First-principles data

formula; symmetry; case; method; substitutional energy [eV]
TiSiC2; P3m1; N_C (site 2 of 6), 1/24 substitution; r²SCAN; -2.47
HgTi3; Pm-3m; Cd_Hg, 1/8 substitution; PET-OMat-S (machine-learned potential); 0.34
InGaSSe; R3m; I_Se, 1/7 substitution; PBE+D3(BJ); 1.28
Ti3CN2; P-3m1; Hf_Ti (next to 3 C and 3 N), 1/12 substitution; PET-OMAD-S (machine-learned potential); 0.28